Simulation summary

At the DFT-LDA level, a sheet of InCrS3 [Cmc21] (1 layer) shows an ionization potential of 6.17 eV.
According to r2SCAN+rVV10, the (010) facet of MgCd₂O₃ [No. 9] (film 5.2 angstroms in thickness) has an ionization potential of 5.76 eV.